Calculated properties

Calculations on a two-dimensional structure of ZrS2 (bilayer, 180° twist, S above subsurface S) with LDA (remark: doubtful) yield a conduction band minimum below the vacuum level of 5.55 eV.

Calculations on a two-dimensional structure of WTe2 (bilayer, one layer rotated by 180°, Te at the hollow site) with rev-vdW-DF2 yield a conduction band minimum below the vacuum level of 3.81 eV.

Calculations on a sheet of WSeTe (two layers, turned 180°, Se over Te) with LDA (remark: doubtful) yield a conduction band minimum below the vacuum level of 3.42 eV.

With PBE+D4, we obtain for a two-dimensional structure of InGaTe2 (bilayer, one layer rotated by 180°, Te at the hollow site) (remark: doubtful) a conduction band minimum below the vacuum level of 4.03 eV.

Calculations on a two-dimensional structure of BiAsSe2Te with HSEsol (remark: doubtful) yield a conduction band minimum below the vacuum level of 4.93 eV.

With PBE+D3(BJ), we obtain for a two-dimensional structure of PbI2 (two monolayers in the same orientation, iodine above lead) a conduction band minimum below the vacuum level of 3.79 eV.

Calculations on a two-dimensional structure of Hf2N2IBr (two monolayers in the same orientation, iodine above bromine) with PBE+D3(BJ) (remark: doubtful) yield a conduction band minimum below the vacuum level of 4.73 eV.

With LDA, we obtain for a two-dimensional structure of BSb (two monolayers in the same orientation, antimony above boron) (remark: doubtful) a conduction band minimum below the vacuum level of 4.59 eV.

With HSEsol, we obtain for a sheet of Ga2SeS (remark: doubtful) a conduction band minimum below the vacuum level of 3.45 eV.

With HSE03, we obtain for a two-dimensional structure of InGaO2 (bilayer, one layer rotated by 180°, O at the hollow site) (remark: doubtful: differences from other cells or methods may come from unequal k-meshes, smearings or other settings) a conduction band minimum below the vacuum level of 7.38 eV.

With r2SCAN+rVV10, we obtain for a two-dimensional structure of WSSe (two monolayers in the same orientation, sulfur above tungsten) (remark: doubtful) a conduction band minimum below the vacuum level of 3.36 eV.

With PBEsol+D3(BJ), we obtain for a two-dimensional structure of InSbTe3 (remark: doubtful) a conduction band minimum below the vacuum level of 4.60 eV.

With PBE+D3, we obtain for a two-dimensional structure of InGaSe2 (remark: doubtful) a conduction band minimum below the vacuum level of 4.53 eV.

With PBE, we obtain for a two-dimensional structure of MoSe2 (parallel bilayer, Se-on-Se stacking) a conduction band minimum below the vacuum level of 3.88 eV.

With HSE06, we obtain for a two-dimensional structure of PtSSe (parallel bilayer, S-on-S stacking) (remark: doubtful) a conduction band minimum below the vacuum level of 4.14 eV.

Calculations on a sheet of InS (two layers, turned 180°, S over a hollow) with PBE+D3(BJ) yield a conduction band minimum below the vacuum level of 4.71 eV.